Computed values

LuFe6Ge3Si3 (P-6m2), +2.4% uniaxial deformation along [0001] by MS2 → density of states within about 0.4 eV of the Fermi energy 0.494 states/eV per atom, spin polarization near EF -26.38 %, maximum site-projected spin moment 1.491 Bohr magnetons
Zr4S2Se3Te3 (P3m1) by optB88-vdW → density of states within about 0.4 eV of the Fermi energy 0.508 states/eV per atom